the dissociation of adsorbed CF<sub>3</sub>C(O)<sub>2</sub>CC(CF<sub>3</sub>)O into adsorbed CF<sub>3</sub>C(O)CC(CF<sub>3</sub>)O and O on Rh(100) was studied in rev-vdW-DF2 (remark: not checked against measurements), where its reaction energy E<sub>rxn</sub>, non-interacting separate adsorbates equals -0.87 eV. A Ga atom (bonded to 4 O; 3.96 Å from the defect) at an O vacancy (charge 0; the missing O was bonded to 2 Ga and 1 Zn; nearest metals Ga at 1.5 Å, Ga at 1.6 Å, Zn at 2.7 Å, Ga at 3.0 Å and Ga at 3.5 Å) in amorphous In-Ga-Zn oxide (In:Ga:Zn = 1:4:1) was studied in r2SCAN meta-GGA (remark: such values missed their lab check; a learned potential made the glass), where its ⁷¹Ga NMR quadrupolar coupling parameter C_Q equals 15.6 MHz and its η (EFG) equals 0.70. A Ga atom (bonded to 4 O at 1.79 to 1.92 Å) (the lower in coupling of 2 such) in amorphous gallium-zinc oxide (2:1 Ga:Zn) (defect-free, quenched sample 7) was studied in r2SCAN meta-GGA (remark: such values missed their lab check; a learned potential made the glass), where its ⁷¹Ga NMR quadrupolar coupling parameter C_Q equals -20.5 MHz and its η (EFG) equals 0.63. A Zn atom (bonded to 4 O; 2.71 Å from the defect) at an O vacancy holding two H (charge +2; as one H on metal and a hydroxyl; the missing O was bonded to 3 In and 1 Zn; nearest metals In at 2.1 Å, In at 2.1 Å, Zn at 2.5 Å, In at 2.6 Å and Zn at 3.2 Å) in amorphous In-Ga-Zn oxide (In:Ga:Zn = 2:1:3) was studied in r2SCAN meta-GGA (remark: such values missed their lab check; a learned potential made the glass), where its ⁶⁷Zn C_Q equals 26.7 MHz and its η (EFG) equals 0.64. Within transition-state theory on r2SCAN+rVV10, one Ar atom in Hf<sub>2</sub>Si<sub>2</sub>O<sub>5</sub>N<sub>2</sub> glass (at one cell's bottleneck, in a ring of 1 Hf, 5 Si, 4 N and 2 O atoms, centred 2.06 Å from the nearest atom of the undisturbed glass, closest contact Ar to O 2.43 Å) (remark: not checked against measurements; a learned potential made the glass; uncertain by an order of magnitude or more; a real film may be far more permeable) is found to have a cell-specific log10 permeability (mol/(m s Pa), dilute gas, T = 25 °C) of -66.5, a cell-specific log10 permeability (mol/(m s Pa), dilute gas, T = 200 °C) of -47.3, a cell-specific log10 permeability (mol/(m s Pa), dilute gas, T = 400 °C) of -37.5 and a cell-specific log10 permeability (mol/(m s Pa), dilute gas, T = 900 °C) of -27.7. An O atom (neighbours Zn at 1.98 Å (which has 6 O), Zn at 2.00 Å (4 O), In at 2.17 Å (5 O), In at 2.18 Å (6 O)) in a-InGaZnO<sub>4</sub> cooled at a rate of 270 × 10¹² K/s (defect-free, quenched sample 7, 1 eV broadening, energy scale calibrated to ZnO's measured peak) was studied in r2SCAN with half a core hole (remark: not checked against measurements; a learned potential made the glass), where its O K-edge XAS peak cross-section (1st of 2 peaks) equals 1.19 Mb and its σ<sub>abs</sub> at O K-edge peak 2 of 2 equals 0.45 Mb. An ordered monolayer of the thiol C8H18S (R-SH → RS* + ½ H2, R = octyl) on bare WC(0001), ending in W (3.9 molecules per nm², 2 per cell) was studied in optB88-vdW on rev-vdW-DF2 geometries (remark: not checked against measurements; noisy by about 0.05 eV), where its bare-surface work function Φ<sub>0</sub> equals 5.10 eV. Within B3LYP-D4/C-PCM, TS2 for aqueous Si–O hydrolysis of Si(OH)<sub>2</sub>F-OSi(OH)<sub>3</sub> (SiO<sub>2</sub> cluster model) by H2O (1 further explicit water, in pure water, associative path; at this point: 2 H transfers) is found to have a Si–O(leaving group) distance of 1.765 Å and a modulus of the imaginary frequency ω<sub>i</sub> of 158 1/cm. the Ir(100) surface reaction Ir(cod)* → Ir(cyclo[CCH<sub>2</sub>CH<sub>2</sub>CHCHCH<sub>2</sub>CH<sub>2</sub>CH])* + H* (cod: 1,5-cyclooctadiene) was studied in harmonic transition-state theory on RPBE//rev-vdW-DF2, where its log10 k<sub>fwd</sub> (s⁻¹) at 200 °C equals 4.4, its log10 k<sub>fwd</sub> (s⁻¹) at 300 °C equals 5.8, its log10 k<sub>fwd</sub> (s⁻¹) at 400 °C equals 6.8 and its log10 k<sub>b</sub> (s⁻¹ per site, unit coverages) at 300 °C equals 7.9. Within DFT (PBEsol), the 180° domain wall on (11-20) in R3c LiNbO3 (the Y wall) is found to have a domain-wall width, defined as 2ξ of the fitted tanh profile of 2.6 Å. The recoil ejection of SiH from the surface of H/Si(111) with one H atop every surface Si atom (kick 50° from the outward normal at a random open azimuth to the group SiH as a whole, which has 3 Si-Si bonds to the surface and whose Si lies 1.50 Å below the highest atom, 1.15 nm² cell at 0 K, one trajectory after a recoil of 10.3 eV) was studied in r2SCAN molecular dynamics, where its change in potential energy ΔU at t = 117.46 fs equals 7.29 eV, its change in potential energy ΔU at t = 156.97 fs equals 7.49 eV and its change in potential energy ΔU at t = 212.06 fs equals 7.59 eV. An O atom (bonded to 1 In and 3 Zn; 2.90 Å from the defect) at interstitial H (charge -1; as H on metal; nearest metals Zn at 1.6 Å, Zn at 1.7 Å, Zn at 2.4 Å, Zn at 2.5 Å and In at 3.1 Å) in amorphous In-Zn oxide (In:Zn = 1:5) was studied in r2SCAN meta-GGA (remark: not checked against measurements; a learned potential made the glass; usually not the lowest form at this charge; without the cell's charged background, about 0.2 eV higher per unit of positive charge; with the core hole its sign may differ), where its initial-state contribution to the O 1s binding energy shift from the average over O atoms in the defect-free film equals -0.13 eV and its change in the atom's initial-state O 1s binding energy on introducing the defect equals -0.17 eV.